Simulation summary

| Formula | Space group | Case | Theory | Remark | Result |
|---|---|---|---|---|---|
| Sr₂ZrTiO₆ | I4/m | La-for-Sr substitution (La_Sr), 25% La doping | r2SCAN | - | lattice constant a 5.656 Å; c 8.133 Å; average nearest-neighbor distance at the 12-coordinate dopant site 2.819 Å; volumetric strain based on volume per atom 0.410 % |
| HfSSe | - | neutral Se vacancy in a sheet, 36-atom cell | WC | doubtful | electron work function 4.78 eV |